Computed values

We ran PBEsol on SnGeO4 (space group I-4) and found that its optical transition energy (median) is 8.261 eV.

When Pt2ZrS3Te3 (space group No. 156) is calculated with rev-vdW-DF2, the mean atomic volume is 23.2 Å3/atom.

When IrCo (space group No. 221) is calculated with HSE06 (remark: not the ground state), the C44 is 181.6 GPa, the largest local magnetic moment (spin contribution) is 2.430 μB, the Voigt-Reuss-Hill Poisson ratio ν_VRH is 0.300, the longitudinal sound velocity v_l (polycrystalline) is 5.140 km/s, the polycrystalline shear wave velocity is 2.745 km/s and the elastic Debye temperature θ_D is 385.3 K.

We ran r2SCAN on YPd2Al (space group P63/mmc) (-1% biaxial strain in the (0001) plane) and found that its lattice strain perpendicular to the (0001) planes is 1.092 %.

When HCl (hydrogen chloride) (space group No. 221) (under an applied pressure of 1.5 GPa) is calculated with LDA, the near-Fermi-level density of states (DOS, window half-width ≈ 0.2 eV) is 0.770 states/eV per atom, the Fermi velocity averaged over the Fermi surface is 4.843 10⁵ m/s and the ΔH relative to Pnma is 1536 meV atom⁻¹.

When BaSrCaFeO6 (space group No. 119) is calculated with r2SCAN, the magnetic moment per atom is 0.40 μ_B/atom.

We ran rVV10 on GeH3BCl5PPb (space group No. 11) (under an applied pressure of 1 GPa) and found that its CBM effective mass is 1.05 mₑ.

When hexagonal Mn3Ge (ε_[0001] = +1.5%, uniaxial) is calculated with r2SCAN, the mean atomic volume is 14.3 Å3/atom.